Task: estimate the transition-state theory on rev-vdW-DF2//r2SCAN+rVV10 result for the reaction O-Sb(OEt)2* + H2S → O-Sb(OEt)(SH)* + EtOH (co-reactant's ligand exchange; following O-H* + Sb(OEt)3 → O-Sb(OEt)2* + EtOH; the grafted Sb is bonded to one O of the surface) on hydroxylated α-cristobalite SiO2(101) with 4.9 single silanols per nm² (1.63 nm² supercell) (remark: r2SCAN+rVV10 missed its lab check on barriers).
Answer: log10 of the rate of crossing the barrier in s⁻¹ (from the gas at 1 Torr, per free site, 100 °C) 0.5, log10 of the rate of crossing the barrier in s⁻¹ (from the gas at 1 Torr, per free site, 200 °C) 0.7, log10 of the rate of crossing the barrier in s⁻¹ (from the gas at 1 Torr, per free site, 300 °C) 0.8, log10 of the rate of crossing the barrier in s⁻¹ (from the gas at 1 Torr, per free site, 400 °C) 1.0, log10 of the rate constant of crossing the barrier in s⁻¹ (from the adsorbed state, 100 °C) 6.1 and log10 of the rate constant of crossing the barrier in s⁻¹ (from the adsorbed state, 200 °C) 7.2

Task: estimate the transition-state theory on HSE06-D3(BJ)//r2SCAN+rVV10 result for the reaction N2H4 → NHNH2* + H* (dissociative adsorption) on bare Ge(100) with asymmetric dimers in a p(2×2) arrangement (1.28 nm² supercell) (remark: r2SCAN+rVV10 missed its lab check on barriers).
Answer: log10 of the rate of crossing the barrier in s⁻¹ (from the gas at 1 Torr, per free site, 400 °C) 1.8, log10 of the rate constant of crossing the barrier in s⁻¹ (from the adsorbed state, 100 °C) -3.9, log10 of the rate constant of crossing the barrier in s⁻¹ (from the adsorbed state, 200 °C) -0.5, log10 of the rate constant of crossing the barrier in s⁻¹ (from the adsorbed state, 300 °C) 1.7 and log10 of the rate constant of crossing the barrier in s⁻¹ (from the adsorbed state, 400 °C) 3.3